First-principles data

When MgRu2CoC [P4/mmm] is calculated with r2SCAN, the elastic constant C33 is 403.2 GPa, the elastic constant C44 is 114.3 GPa, the Poisson's ratio (Hill average) is 0.259, the longitudinal speed of sound in a polycrystal is 7.096 km/s, the transverse speed of sound in a polycrystal is 4.046 km/s and the elastic Debye temperature is 581.9 K. When LiNaS4V2 [P-3m1, no. 164] (at the lattice parameters of NaLiTa2S4) is calculated with r2SCAN, the elastic constant C33 is 117.9 GPa, the elastic constant C44 is 34.92 GPa, the Poisson's ratio (Hill average) is 0.184, the longitudinal speed of sound in a polycrystal is 6.086 km/s, the transverse speed of sound in a polycrystal is 3.787 km/s and the elastic Debye temperature is 486.6 K. We ran HSE06 on Ca2F2Te [P-3m1, no. 164] and found that its elastic constant C33 is 115.2 GPa, its elastic constant C44 is 33.16 GPa, its Poisson's ratio (Hill average) is 0.285, its longitudinal speed of sound in a polycrystal is 4.624 km/s, its transverse speed of sound in a polycrystal is 2.537 km/s and its elastic Debye temperature is 304.9 K. We ran PBEsol on Se2TlY [R-3m, no. 166] (at the lattice parameters of ScTlSe2) and found that its elastic constant C33 is 119.3 GPa, its elastic constant C44 is 48.24 GPa, its Poisson's ratio (Hill average) is 0.285, its longitudinal speed of sound in a polycrystal is 3.883 km/s, its transverse speed of sound in a polycrystal is 2.129 km/s and its elastic Debye temperature is 241.7 K. We ran PBEsol on Zr6CSn [R-3] and found that its elastic constant C33 is 193.9 GPa, its elastic constant C44 is 47.18 GPa, its Poisson's ratio (Hill average) is 0.309, its longitudinal speed of sound in a polycrystal is 5.017 km/s, its transverse speed of sound in a polycrystal is 2.636 km/s and its elastic Debye temperature is 322.0 K. When RhRuZr6 [I4/mmm, no. 139] is calculated with r2SCAN, the elastic constant C33 is 163.5 GPa, the elastic constant C44 is 60.01 GPa, the Poisson's ratio (Hill average) is 0.321, the longitudinal speed of sound in a polycrystal is 4.932 km/s, the transverse speed of sound in a polycrystal is 2.531 km/s and the elastic Debye temperature is 310.1 K. We ran rev-vdW-DF2 on MgLa2Te4 [R-3m] and found that its elastic constant C33 is 38.21 GPa, its elastic constant C44 is 8.59 GPa and its Poisson's ratio (Hill average) is 0.295. When MgPtZr [P-62m, no. 189] is calculated with PBEsol, the elastic constant C33 is 138.8 GPa, the elastic constant C44 is 58.86 GPa, the Poisson's ratio (Hill average) is 0.380, the longitudinal speed of sound in a polycrystal is 4.340 km/s, the transverse speed of sound in a polycrystal is 1.907 km/s and the elastic Debye temperature is 242.5 K. We ran HSE06 on La3CuTiS7 [P63] and found that its elastic constant C33 is 83.52 GPa, its elastic constant C44 is 31.02 GPa, its Poisson's ratio (Hill average) is 0.297, its longitudinal speed of sound in a polycrystal is 4.778 km/s, its transverse speed of sound in a polycrystal is 2.567 km/s and its elastic Debye temperature is 300.4 K. When BiGaMg2O6 [R3, no. 146] is calculated with r2SCAN, the elastic constant C33 is 269.4 GPa, the elastic constant C44 is 84.60 GPa, the Poisson's ratio (Hill average) is 0.277, the longitudinal speed of sound in a polycrystal is 6.600 km/s, the transverse speed of sound in a polycrystal is 3.667 km/s and the elastic Debye temperature is 547.7 K. We ran PBEsol on Au6GaPd [I4/mmm, no. 139] and found that its elastic constant C33 is 183.6 GPa, its elastic constant C44 is 37.06 GPa, its Poisson's ratio (Hill average) is 0.414, its longitudinal speed of sound in a polycrystal is 3.483 km/s, its transverse speed of sound in a polycrystal is 1.332 km/s and its elastic Debye temperature is 176.8 K. We ran PBEsol on CdSSbTl [R3m, no. 160] and found that its elastic constant C33 is 73.61 GPa, its elastic constant C44 is 13.00 GPa, its Poisson's ratio (Hill average) is 0.351, its longitudinal speed of sound in a polycrystal is 3.153 km/s, its transverse speed of sound in a polycrystal is 1.512 km/s and its elastic Debye temperature is 161.4 K. We ran r2SCAN on rhombohedral B13C2 and found that its elastic constant C33 is 474.0 GPa, its elastic constant C44 is 113.5 GPa, its Poisson's ratio (Hill average) is 0.209, its longitudinal speed of sound in a polycrystal is 13.56 km/s, its transverse speed of sound in a polycrystal is 8.223 km/s and its elastic Debye temperature is 1387 K. When Pt3Se2 [R32] is calculated with rev-vdW-DF2, the elastic constant C33 is 205.1 GPa, the elastic constant C44 is 6.35 GPa, the Poisson's ratio (Hill average) is 0.424, the longitudinal speed of sound in a polycrystal is 3.461 km/s, the transverse speed of sound in a polycrystal is 1.255 km/s and the elastic Debye temperature is 158.5 K. We ran PBEsol on CuPt5Si [P4/mmm, no. 123] and found that its elastic constant C33 is 309.6 GPa, its elastic constant C44 is 88.23 GPa, its Poisson's ratio (Hill average) is 0.349, its longitudinal speed of sound in a polycrystal is 4.507 km/s, its transverse speed of sound in a polycrystal is 2.170 km/s and its elastic Debye temperature is 296.1 K. We ran HSE06 on Re7V [P4/mmm, no. 123] (at the lattice parameters of VW7) and found that its elastic constant C33 is 408.7 GPa, its elastic constant C44 is 164.6 GPa, its Poisson's ratio (Hill average) is 0.285, its longitudinal speed of sound in a polycrystal is 5.023 km/s, its transverse speed of sound in a polycrystal is 2.756 km/s and its elastic Debye temperature is 367.0 K. When Zr2CoAs2 [P63/mmc] is calculated with HSE06, the elastic constant C33 is 187.2 GPa, the elastic constant C44 is 112.5 GPa, the largest spin moment on one atom is 1.181 μB, the Poisson's ratio (Hill average) is 0.263, the longitudinal speed of sound in a polycrystal is 5.859 km/s and the transverse speed of sound in a polycrystal is 3.323 km/s. We ran rev-vdW-DF2 on MoS4W [P-6m2, no. 187] and found that its elastic constant C33 is 52.72 GPa, its elastic constant C44 is 17.23 GPa and its Poisson's ratio (Hill average) is 0.211. We ran PBEsol on AlCo2Fe2GaTi2 [P-4m2, no. 115] and found that its elastic constant C33 is 377.4 GPa, its elastic constant C44 is 133.1 GPa, its Poisson's ratio (Hill average) is 0.245, its longitudinal speed of sound in a polycrystal is 7.186 km/s, its transverse speed of sound in a polycrystal is 4.176 km/s and its elastic Debye temperature is 606.3 K. We ran HSE06 on Al6As5N [R3, no. 146] and found that its elastic constant C33 is 183.2 GPa, its elastic constant C44 is 40.42 GPa, its Poisson's ratio (Hill average) is 0.263, its Vickers hardness (empirical estimate) is 7.429 GPa, its longitudinal speed of sound in a polycrystal is 6.340 km/s and its transverse speed of sound in a polycrystal is 3.597 km/s. When GeRu [P6/mmm, no. 191] is calculated with PBEsol, the elastic constant C33 is 311.3 GPa, the elastic constant C44 is 86.65 GPa and the Poisson's ratio (Hill average) is 0.412. When CNSi2V4 [P-3m1, no. 164] is calculated with HSE06, the elastic constant C33 is 371.0 GPa, the elastic constant C44 is 203.8 GPa, the Poisson's ratio (Hill average) is 0.297, the longitudinal speed of sound in a polycrystal is 8.409 km/s, the transverse speed of sound in a polycrystal is 4.518 km/s and the elastic Debye temperature is 677.3 K. When ZrS2 [P63mc] (on the lattice of ZrSe2) is calculated with r2SCAN+D3(BJ), the elastic constant C33 is 5.78 GPa, the elastic constant C44 is 3.71 GPa and the Poisson's ratio (Hill average) is 0.137. When C4CrV3 [P4/mmm, no. 123] is calculated with PBEsol, the elastic constant C33 is 699.4 GPa, the elastic constant C44 is 180.6 GPa, the Poisson's ratio (Hill average) is 0.236, the longitudinal speed of sound in a polycrystal is 10.07 km/s, the transverse speed of sound in a polycrystal is 5.921 km/s and the elastic Debye temperature is 954.4 K.